We ran DFT (r2SCAN) on interstitial O paired with interstitial O in ordered Hf0.5Zr0.5O2 (space group Pc, No. 7) (C1-symmetry defect of charge 0 at a 3-fold coordinated oxygen site, polar orthorhombic structure with alternating (001) layers of hafnium and zirconium) (remark: the structure may be metastable in r2SCAN) and found that its shortest O–O bond length at the defect is 1.453 Å, its 2nd shortest O-O bond at the defect site is 1.456 Å and its total spin magnetic moment is 0 μ_B.
We ran DFT (r2SCAN) on Ti-for-Ru substitution at the CSL interface of RuAl(110) and WC-type TaN(0001) (Ta-terminated) (solute at an Ru site, 1.0 Å from the interface plane, 1.51 nm² of interface per solute atom, matching 6:10 surface unit cells, rotated 24.7°, TaN at 1.6% and -0.5% strain) (remark: not checked against measurements; an idealized interface, with no sites tried inside the TaN) and found that its segregation energy from substitutional solution in the RuAl bulk (negative when the solute is bound) is 0.20 eV.
We ran B3LYP-D4/C-PCM on the third intermediate in the aqueous cleavage of the Si-O bond of SiF3-OGa(OH)2(H2O) (a cluster model of a silicate of Ga) by HF with H3O⁺ (3 further explicit waters, etchant at 1 mol/L, its parts already together, associative path; at this point: adduct) and found that its Si–O distance to the leaving group is 1.836 Å.
We ran DFT-PBEsol on Sb at an interstitial site in zinc-blende indium(III) phosphide (space group F-43m, No. 216) (in the energetically most favorable arrangement on its migration route) (remark: a rival form or path lies close; the same calculation in r2SCAN missed its lab check) and found that its diagonal component of the isotropic elastic dipole tensor, P11 = P22 = P33 (charge state +3, EF at VBM, positive for lattice expansion) is 17.0 eV.
We ran r2SCAN+rVV10 on the band of the antisymmetric deformation of CH3 bonded to C (3 modes per cell) at the reacting site before the step O-H* + (O)2Hf(NEtMe)2* → (O)3Hf(NEtMe)* + HNEtMe (earlier: Hf(NEtMe)4 binds at O-H and loses NEtMe as HNEtMe, then the grafted group loses NEtMe as HNEtMe to another O-H) on amorphous SiO2 slab bearing 4.1 OH per square nanometer of surface (slab model with a cell area of 1.5 nm²) (remark: such values missed their lab check in r2SCAN+rVV10; one small patch, and a learned potential made the glass) and found that its harmonic frequency ω of the band's lowest-frequency mode is 1481 cm^-1 and its highest harmonic normal-mode frequency within the band is 1493 cm^-1.
We ran hybrid DFT (HSE06) on a vacant O site near the interface of orthorhombic-phase HfO2(100) on amorphous SiO2 (1.8 Å into the orthorhombic HfO2 from interface 1, total charge 0, reaction: the O vacancy + H2 → 2 H on its cations) (remark: one path at one site in one model; an end point may not be fully relaxed; the path dips below its end; not checked against measurements) and found that its EFS − E(site⁰) − E(H2, gas) is -1.01 eV.
When a surface Zr atom (bonded to 6 O, and to Br of the adsorbate; 1.6 Å below the adsorbate-free surface's top heavy atom) beside intact adsorbed HBr on hydroxylated monoclinic ZrO2(-111), with 4.5 bridging OH per nm² (coverage 0.75 per nm²) is calculated with HSE06 ΔSCF on r2SCAN+rVV10 geometries (remark: its lab check passed, but had no case like this; at best metastable, as a reacted form is lower; less sure for a transition metal in a compound), the ΔBE(Zr 3d5/2) vs. the substrate peak is -0.23 eV.
We ran ωB97M-V/SMD//B3LYP-D4 with 12 explicit outer waters on [NbO(HSO4)(SO4)(H2O)3] dissolved in water (pentagonal bipyramidal, singlet, ligand bound by 3 sulfuryl O, protonated at sulfuryl O; ligand, in any protonation state: sulfate) and found that its total intrinsic atomic orbital (IAO) charge on the outer waters is 0.41 e.
When vanadium substituting for Mg in MgO (magnesia) (space group Fm-3m, No. 225) (charge +1, spin 1, about D4h symmetry, nucleus: O with 1 V at 2.08 Å and 5 Mg at 2.11 to 2.14 Å, 2.08 Å from the atom with the most spin, mean of 2 alike) is calculated with hybrid DFT (HSE06), the isotropic ¹⁷O HFCC is 0.92 MHz, the ¹⁷O dipolar hyperfine coupling T (A∥ = a_iso + 2T) is 1.72 MHz, the eQV_zz/h at the ¹⁷O nucleus is -1.48 MHz, the asymmetry parameter of the electric-field-gradient (EFG) tensor is 0.00, the Voronoi spin population of the atom is 0.039 electrons and the PAW-sphere p spin population of the atom is 0.015 electrons.
When IrSi (iridium monosilicide) (space group Pnma, No. 62) (MnP-type, b < a < c, (001)[010] shear, all other stress components relaxed) is calculated with RPBE (remark: not checked against measurements), the engineering shear strain at peak shear stress is 12.2 %.
When the gas-phase ligand exchange Ti(N(CH3)2)2Cl2 + SiH2Cl2 → Ti(N(CH3)2)Cl3 + SiH2ClN(CH3)2 is calculated with transition-state theory with Eckart tunneling on ωB97M-V//ωB97X-D3(BJ) (remark: not checked against measurements; a lower saddle may exist), the log10 k_HPL at 100 °C (k in cm³/molecule/s) is -19.8, the log10 k_HPL at 200 °C (k in cm³/molecule/s) is -19.2, the log10 k_HPL at 300 °C (k in cm³/molecule/s) is -18.7 and the log10 k_HPL at 400 °C (k in cm³/molecule/s) is -18.4.
We ran r2SCAN+rVV10 on a gain peak (mostly the antisymmetric stretch of H bonded to B and Ge) in the infrared difference spectrum (after less before, reacting groups only, field normal to the surface, 20 cm-1 line width) of the step B2H6(g) → BH3* + BH3(g) (at the two atoms of one dimer (bare Ge and bare Ge)) on otherwise H-covered Ge(001)-2×1 (2.6 nm² cell) (remark: the product may have lower forms) and found that its harmonic frequency is 1377 cm^-1.
When the reaction Mo(N(CH3)2)4* → Mo(CH3NCH2)(N(CH3)2)3* + H* on Si-terminated tetragonal MoSi2(112) precovered with 6.1 Cl per nm² (periodic surface cell of 1.65 square nanometres) is calculated with harmonic transition-state theory on optB88-vdW//rev-vdW-DF2 (remark: the same calculation in rev-vdW-DF2 missed its lab check on clean surfaces' barriers; the surface itself rearranges; includes a transfer of charge that depends on the cell, and is probably overstated; the layer rearranges into a higher form than its reference, and a lower one may exist; the search may have missed a lower arrangement of the layer; may include a further rebuilding of the surface; may be too fast, as any rise to the separated fragments isn't counted), the log10 k_fwd (s⁻¹) at 200 °C is -5.7, the log10 k_fwd (s⁻¹) at 300 °C is -3.4 and the log10 k_fwd (s⁻¹) at 400 °C is -1.7.
When the etch step *GaCl2 + HCl(g) → *GaCl2-Cl + H (on 1 N), where Cl is shared with Ga and Ga (HCl splitting its H-Cl bond) on GaN(0001), with three Cl for every four top Ga atoms (1.05 nm² cell) is calculated with RPBE//r2SCAN+rVV10 (remark: not checked against measurements; a higher saddle may lie on the way; a lower path may exist; the polar slab has an unscreened field; the saddle covers only a later part of the step; the saddle covers only part of the step), the reverse activation barrier, Ea,rev is 1.00 eV.
When Be substituting for Ga in beta-gallia (space group C2/m, No. 12) (charge 0, spin 1/2, on the Ga site with 4 O at a mean 1.84 Å, about Cs symmetry, nucleus: Ga with 6 O at 1.92 to 2.09 Å, 2.09 Å from the atom with the most spin, mean of 2 alike) is calculated with PBEsol on HSE06 geometries, the ⁶⁹Ga quadrupole coupling constant is 16.0 MHz and the Voronoi spin population of the atom is -0.006 electrons.
When an isolated [100] nanowire with a diameter of 0.47 nm, made of intermetallic Os2Al3 (space group I4/mmm, No. 139) (modeled as a periodic Al2Os2 cell of 4 atoms) is calculated with DFT (r2SCAN) (remark: this method missed its lab check on elements' work functions; the relaxation wasn't fully converged; magnetic here, unlike the bulk, perhaps spuriously), the electron work function is 3.85 eV.
When Sr on In's site in InAl3As4 (space group P-43m) (an ordered alloy, with the pure elements as reservoirs) is calculated with rev-vdW-DF2 with HSE06 band edges (remark: not checked against measurements), the formation energy (EF = Eg/2) is 0.47 eV and the q minimizing the formation energy E_f(q) at EF = Eg/2 above the VBM is -1 e.
When an F atom (in F3W; bonded to W) of the adsorbed product of the step WF4* → WF3* + F* (earlier: WF6 dissociates at its bond to F, then the fragment gives F to the face) on clean W(110) surface (surface concentration Γ = 0.88 nm⁻²) is calculated with r2SCAN ΔSCF on r2SCAN+rVV10 geometries (remark: its lab check passed, but had no case like this; the product may have lower forms), the EB(F 1s) (EF = 0, calibrated to one experimental line) is 683.37 eV.
When the band of the bend of OH bonded to Ga and Hf (the lower in wavenumber of 2 such; one mode per cell) at the reacting site after the step O-H* + GaEt3 → O-GaEt2* + C2H6 on hydroxylated monoclinic HfO2(-111) with terminal and bridging OH densities of 2.3 and 2.3 nm⁻² respectively (slab model with a cell area of 1.3 nm²) is calculated with DFT-PBEsol (remark: not checked against measurements; the product may have lower forms; rough, from few k-points), the IIR per cell (in-plane, x + y) is 43 km/mol.
When MoO2(C5H7O2)2 on the Mo(321) surface precovered with 5.4 Si per nm² (1.67 nm² cell, acac: acetylacetonate) is calculated with r2SCAN+rVV10//rev-vdW-DF2 (remark: the same calculation in rev-vdW-DF2 missed its lab check on clean surfaces; an adsorbed state may be short-lived; the clean surface was searched harder than the layer; it binds differently on the clean surface), the ΔΔE_ads vs. clean surface (positive = weaker binding) is 3.51 eV.
We ran B2GP-PLYP-D3(BJ)//ωB97X-D3(BJ) on the gas-phase dissociative electron attachment e⁻ + Co(CO)2(NO)(NMe3) → Co(CO)2(NMe3) + NO⁻ (remark: not checked against measurements; spin-contaminated) and found that its thermochemical onset at 0 K is 2.15 eV.
When the reaction Rh(Me-amd)(CO)2* → Rh(CH3NC(CH3)NCH2)(CO)2* + H* on Rh(111) precovered with 5.1 C2H5 per nm² (1.57 nm² cell, Me-amd: N,N'-dimethylacetamidinate) is calculated with RPBE//rev-vdW-DF2 (remark: a ligand is bound by another atom than usual; the reactant is unbound in this method, so this means little), the activation energy from the adsorbed reactant is 1.48 eV.
We ran r2SCAN+rVV10 on a bilayer of GaSe-type Ga2SSe (S-Ga-Ga-Se from the bottom) on H-MoTe2 in AbA BccB stacking (stacking order: bottom → top, anions: uppercase, in-plane lattices: strained to match) (remark: not checked against measurements) and found that its computed band gap Eg is 1.04 eV.
We ran r2SCAN+rVV10 on the reaction Si-H* + MgCp2 → Si-C5H5* + MgH(C5H5) (ligand's swap with surface hydrogen) on 2×1-reconstructed Si(100) surface with each dimer atom capped by a single hydrogen atom (computational cell spanning 1.18 nm^2) and found that its change in the supercell dipole moment along the outward surface normal from the pre-reaction surface to the TS is 0.34 e Å, its Hirshfeld (stockholder) charge of the reacting Si atom in the transition structure is 0.12 e, its Hirshfeld (stockholder) charge of the reacting H atom in the transition structure is -0.18 e, its Hirshfeld (stockholder) charge of the reacting Mg atom in the transition structure is 0.43 e, its Hirshfeld (stockholder) charge of the reacting C atom in the transition structure is -0.10 e and its reaction-induced change in the cell's outward surface dipole, with any gaseous byproduct removed, relative to the surface before the step is 0.05 e Å.
When the gas-phase ion-pair formation e⁻ + W(CO)5(SMe2) → W(CO)5⁻ + Me2S⁺ + e⁻ is calculated with PBE0-D3(BJ)//ωB97X-D3(BJ) (remark: not checked against measurements), the thermochemical onset at 0 K is 7.84 eV.
We ran one-shot HSE06 on r2SCAN+rVV10 orbitals and geometries on a free-standing (0001) film of 7 cation layers cut from wurtzite (P63mc) GaN (2×2 cell, with 3 × (OH⁻ added on the positive face and H⁺ added on the negative face), doped with 1 Y for Ga per 35 Å² cell, dopants in the outermost cation layer at the polarization's positive face) (remark: not checked against measurements; sensitive to the arrangement of H; the k-mesh can miss a band edge) and found that its ionization energy I at the face with positive polarization charge is 5.71 eV, its VBM depth below the vacuum level of the negative polar face is 4.76 eV, its electron affinity (positive polarization face) is 2.53 eV, its electron affinity of the negative polar surface is 1.58 eV and its computed band gap Eg (counting any surface states) is 3.18 eV.
We ran r2SCAN+rVV10 on a cluster of 5 cobalt atoms on the otherwise adsorbate-free (110) face of rutile TiO2 (lowest-energy structure found, unreacted with the surface) (remark: this method missed its lab check; an atom lies within the surface; includes the cost of raising sunken adatoms to the surface; depends on the slab's thickness) and found that its energy released per atom when isolated adatoms aggregate into the cluster (positive if exothermic) is -0.03 eV and its binding energy of one atom to the rest of the adsorbed cluster, relative to an isolated adatom (positive if bound) is 0.35 eV.
When randomly placed Zr atoms on Si sites in ZrSi2 (space group Cmcm) (11.8 per 100 lattice sites, or 18% of the Si sites) is calculated with DFT-PBEsol (remark: the lattice partly rebuilt itself on relaxing; a cell changed shape, which a film might not allow), the DOS at EF is 0.46 states/(eV atom).
We ran rev-vdW-DF2 with HSE06 band edges on Si on Ge's site in Ge4Se3S (space group P-1) (an ordered alloy, on the 2i site with 1 S + 2 Se neighbours at a mean 2.53 Å, with the pure elements as reservoirs) (remark: not checked against measurements) and found that its formation energy (EF = Eg/2) is 0.46 eV and its q minimizing the formation energy E_f(q) at EF = Eg/2 above the VBM is 0.00 e.
When Ru substituting for Bi in ferroelectric SBT is calculated with DFT (r2SCAN) (remark: this charge state isn't settled), the r_min(Ru–O), charge state q = +3 is 1.65 Å and the off-center displacement of Ru (charge state +3) is 0.61 Å.
We ran DFT (r2SCAN) on an O atom (bonded to 3 In and 1 Ga; to 2 In and 1 Ga without the defect; 2.97 Å from the defect) at interstitial H (charge -1; as a hydroxyl; nearest metals Ga at 2.6 Å, In at 2.7 Å, In at 2.9 Å, In at 2.9 Å and Ga at 2.9 Å) in amorphous In-Ga-O with In:Ga = 1:1 (remark: not checked against measurements; a learned potential made the glass; metals trap two of the electrons, and in HSE06 such forms are almost never as stable as charge +1; without the cell's charged background, about 0.2 eV higher per unit of positive charge; with the core hole its sign may differ) and found that its O 1s binding energy shift in the initial-state approximation, relative to the O mean in the pristine film is -0.12 eV and its change in the atom's initial-state O 1s binding energy on introducing the defect is -0.08 eV.
We ran HSE06 + transition-state theory with a kT/h prefactor on a Ge dangling bond (backed by three Ge) near the interface of SiO2 on Ge(001) (1.1 Å into the Ge from interface 2, total charge 0, reaction: Ge-H → bare Ge + H in a nearby bond) (remark: one path at one site in one model; not checked against measurements) and found that its log10(kf/s⁻¹) with zero-point energy correction at 125 °C is -11.4 and its log10(kf/s⁻¹) with zero-point energy correction at 400 °C is -1.2.